{"formula": "Q³ α-cristobalite SiO2(101) surface (4.9 SiOH nm⁻²)", "case": "band of the symmetric N-C stretch of CH3 bonded to N (mixed with the rock of CH3 bonded to N; one mode per cell) at the reacting site after the step O-H* + Mo(NtBu)2(NMe2)2 → O-Mo(NtBu)2(NMe2)* + HNMe2, 1.6 nm² cell", "xc": "PBEsol", "remark": "the product may have lower forms", "mean length of the bonds involved in the stretch [angstrom]": 1.449}
{"formula": "the aqueous reaction HCl + Si(OH)3(OGa(OH)2(H2O)) → Si(OH)4 + GaCl(OH)2(H2O)", "case": "undissociated molecules at 1 mol/L in pure water, no explicit solvent", "xc": "PBE0-D3(BJ)/SMD//B3LYP-D4", "remark": "checked against only a few measurements", "free energy of reaction ΔGr (T = 25 °C) [kJ mol⁻¹]": -55.8}
{"formula": "interstitial F in amorphous In-Zn oxide (In:Zn = 1:3)", "case": "at a site where it rests at charge -1 as a fluoride ion, with F bonded to Zn at 2.09 Å, Zn at 2.10 Å, Zn at 2.21 Å, Fermi level at the conduction band minimum, against ½F2", "xc": "r2SCAN", "remark": "a learned potential made the glass; not checked against measurements; one site in one model", "energy of formation for charge state -1 [eV]": -2.80}
{"formula": "gallium phosphide", "sg": "No. 216", "case": "glide on (110) with slip vector 1/2[1-10]", "xc": "PBEsol on r2SCAN geometries", "remark": "not checked against measurements", "unstable SFE with both in-plane and out-of-plane relaxation [mJ/m²]": 1658}
{"formula": "CH2N* dissociation to CH2* and N* on C54-phase TiSi2(131) with mixed Si/Ti termination (indexed with a < b < c)", "xc": "harmonic transition-state theory on RPBE//rev-vdW-DF2", "log10(k1/s⁻¹), forward step, T = 200 °C": -1.6, "log10(k1/s⁻¹), forward step, T = 300 °C": 1.0, "log10(k1/s⁻¹), forward step, T = 400 °C": 2.8, "common logarithm of the rate constant of the back reaction in s⁻¹ per site, at 300 °C and unit coverages": -4.1}
{"formula": "amorphous Al2O3 with 7.2 OH per nm²", "case": "reaction Mo(cht)(CO)3 → Mo(cht)(CO)2* + CO (Mo(cht)(CO)3 = tricarbonyl(cycloheptatriene)molybdenum) at a full inhibitor layer of (dimethylamino)trimethylsilane (bound by SiMe3(NMe2) + H* → SiC3H9* + C2H7N; 2.7 per nm²), less one molecule per cell,, 1.11 nm² cell", "xc": "ωB97M-V//r2SCAN+rVV10", "remark": "not checked against measurements; one patch of a glass that a learned potential made; the slab has a lower form", "reaction energy before product desorption, relative to the separated reactants [eV]": -0.51, "reaction energy including product desorption, relative to the separated reactants [eV]": -0.18}
{"formula": "cubic boron nitride", "case": "Ni-for-B substitution (NiB), in its lowest form at each charge", "xc": "DD-r2SCAN", "remark": "not checked against measurements", "lowest principal value of the force dipole tensor at defect charge q = -1, Fermi level at the top of the valence band (positive when it dilates the crystal) [eV]": 22.4, "elastic dipole P_mid (intermediate eigenvalue, positive for outward expansion of the crystal), charge -1, EF = VBM [eV]": 22.4, "largest principal elastic dipole component, q = -1, Fermi level referenced to and set at the VBM (positive sign for lattice dilation) [eV]": 29.6}
{"formula": "bare copper(111)", "case": "bis(cyclopentadienyl)ruthenium adsorbed on a full inhibitor layer of acetic acid (bound by AcOH → C2H3O2* + ½ H2; 6.7 per nm²), less one molecule per cell,, 1.48 nm² cell", "xc": "r2SCAN+rVV10", "remark": "not checked against measurements", "molecular E_ads, negative for exothermic adsorption [eV]": -0.64}
{"formula": "3C-silicon carbide", "case": "Cu-for-Si substitution (CuSi), in its lowest form at each charge", "xc": "DD-r2SCAN", "remark": "the spin is unsure; not checked against measurements", "acceptor level (0/-1) above Ev [eV]": 1.54, "pressure derivative of the (0/-1) level position above the valence-band maximum [meV/GPa]": 3, "∂(E_CBM − ε(0/-1))/∂P [meV/GPa]": -5}
{"formula": "Ge", "sg": "Fd-3m", "case": "intrinsic stacking fault on (111), with 2×10²⁰ free holes per cm³", "xc": "LDA on r2SCAN geometries", "remark": "not checked against measurements", "planar fault energy [mJ/m²]": 71.2}
{"formula": "mercury", "sg": "No. 166", "case": "r2SCAN structure", "xc": "HSE06", "remark": "the lattice has imaginary phonons at 295 K in one or more functionals", "Fermi velocity averaged over the Fermi surface [×10⁵ m/s]": 16.0}
{"formula": "Al on N's site in a stack of monoclinic HfO2(001) between TiN(111) electrodes", "case": "in the electrode's outer plane at interface 1, at a site bonded to 6 Ti, 6.3×10¹³ per cm²", "xc": "r2SCAN", "remark": "one site in one model; the defect moves or rebonds away from this site", "closest-neighbor bond length of the Al atom, to N [angstrom]": 2, "net Bader charge of the Al atom [e]": 0.59}
{"formula": "YMoC2", "sg": "No. 62", "case": "r2SCAN structure, axes b < a < c", "xc": "PBEsol", "ballistic-limit conductance per cross-sectional area, current crossing the (001) plane [×10¹⁵ S/m²]": 0.385, "ballistic-limit conductance per cross-sectional area, current crossing the (100) plane [×10¹⁵ S/m²]": 0.307, "ballistic-limit conductance per cross-sectional area, current crossing the (010) plane [×10¹⁵ S/m²]": 0.428, "ballistic-limit conductance per cross-sectional area, current crossing the (110) plane [×10¹⁵ S/m²]": 0.405, "ballistic-limit conductance per cross-sectional area, current crossing the (101) plane [×10¹⁵ S/m²]": 0.340, "ballistic-limit conductance per cross-sectional area, current crossing the (011) plane [×10¹⁵ S/m²]": 0.422}
{"formula": "bixbyite In2O3", "sg": "Ia-3", "case": "N on O's site next to Si on In's site, charge +3, spin 1/2, on the In site with 6 O at a mean 2.19 Å, about C1 symmetry", "xc": "DD-PBE0 on HSE06 geometries", "spin population summed over all In atoms [electrons]": 0.02, "spin population summed over all N atoms [electrons]": 0.72, "spin population summed over all O atoms [electrons]": 0.27, "spin population summed over all Si atoms [electrons]": 0.00}
{"formula": "a-InGaZnO (In:Ga:Zn = 4:1:1)", "case": "Ga atom (bonded to 4 O at 1.80 to 1.89 Å), defect-free, quenched sample 1", "xc": "LAK on r2SCAN geometries", "remark": "such values missed their lab check; a learned potential made the glass", "C_Q(⁷¹Ga) [MHz]": 20.1}
{"formula": "Ta diffusion along the (10-11)[1-210] symmetric tilt grain boundary in hcp Ru", "xc": "r2SCAN", "remark": "this method missed its lab check", "Q ∥ [1-210] (incl. any defect formation) [eV]": 3.88, "Q ∥ [10-1-2] (incl. any defect formation) [eV]": 4.57, "minimum activation energy over directions, referenced to bulk diffusion [eV]": -1.22, "minimum Qgb plus segregation energy, relative to lattice diffusion [eV]": -1.58}
{"formula": "perovskite SrHfO3", "case": "(001) film at -1% biaxial strain, space group P21/m, pseudocubic axes a ≤ b", "xc": "PBEsol on r2SCAN+rVV10 geometries", "remark": "not checked against measurements", "average Born effective charge of Sr along the a axis [e]": 2.51, "bb component of the Born effective charge tensor averaged over Sr sites [e]": 2.46, "avg. Sr Born effective charge (BEC, cc component) [e]": 2.56, "average Born effective charge of Hf along the a axis [e]": 5.74, "bb component of the Born effective charge tensor averaged over Hf sites [e]": 5.75, "avg. Hf Born effective charge (BEC, cc component) [e]": 5.66}
{"formula": "the gas-phase dissociative ionization e⁻ + AlH2(NH2) → AlH(NH2) + H⁺ + 2 e⁻", "xc": "B2GP-PLYP-D3(BJ)//ωB97X-D3(BJ)", "remark": "not checked against measurements", "thermochemical threshold Eth(0 K) [eV]": 17.15}
{"formula": "2H-tungsten disulfide", "case": "B-for-S substitution (BS)", "xc": "DD-RSH-CAM", "nearest-neighbour B–W distance, charge state 0 [angstrom]": 2.08, "Δr(B) from the lattice site, q = 0 [angstrom]": 0.57, "nearest-neighbour B–W distance, charge state -1 [angstrom]": 2.11, "Δr(B) from the lattice site, q = -1 [angstrom]": 0.54}
{"formula": "Ga–P bond cleavage in GaCl2(H2O)-PH2 (a cluster model of GaP) by HCl in aqueous solution", "case": "3 further explicit waters, etchant at 1 mol/L, its parts already together, a path on which the metal first binds the new group", "xc": "B3LYP-D4/C-PCM", "remark": "this method missed its lab check; the metal has fewer neighbors than in many solids, so may react far more easily than its film; the metal may hold too few waters; ωB97M-V's barriers on metals are below measured ones", "ΔG at 25 °C from the lower to the upper of the two points defining the ωB97M-V barrier [kJ mol⁻¹]": 24.1}
{"formula": "supported Fe_5 cluster on a graphene sheet", "case": "unreacted with the surface", "xc": "r2SCAN+rVV10", "remark": "this method missed its lab check", "energy of the heaped or upright form less the flat-lying form [eV]": -1.49}
{"formula": "Si(001) 2×1 surface without co-adsorbates", "case": "reaction Cl* + H* → HCl(g) (recombinative desorption) at the two atoms of one dimer (Si-Cl and Si-H), 2.36 nm² cell", "xc": "HSE06-D3(BJ)//r2SCAN+rVV10", "remark": "r2SCAN+rVV10 missed its lab check on barriers; no saddle was found", "energy barrier [eV]": 2.85}
{"formula": "reaction Ir(CH2CHCHCH2)(Cp)* + O* → Ir(Cp)* + CH2CHCH(CH2)O* on Ir(111)", "xc": "r2SCAN+rVV10//rev-vdW-DF2", "remark": "the same calculation in rev-vdW-DF2 missed its lab check; the path may rise further; only an estimate, as no saddle converged", "E_act vs. separately adsorbed reactants [eV]": 0.93}
{"formula": "CuAu-ordered Ga0.5Al0.5As", "case": "Be-for-Ga substitution (BeGa), an ordered alloy", "xc": "r2SCAN with HSE06 band edges", "remark": "this method missed its lab check", "most positive stable charge state [e]": 0.00, "lower limit of the stable charge states [e]": -1}